First-principles data

With PBEsol, we obtain for the band of the antisymmetric N-C stretch of CH3 bonded to N (mixed with the rock of CH3 bonded to C; 2 modes per cell) at the reacting site after the step O-H* + Mo(NtBu)2(NMe2)2 → O-Mo(NtBu)2(NMe2)* + HNMe2 on α-cristobalite SiO2(101) with 4.9 single silanols per nm² (1.6 nm² cell) (remark: not checked against measurements; the product may have lower forms) an infrared intensity (per cell, field normal to the surface) of 0.2 km/mol.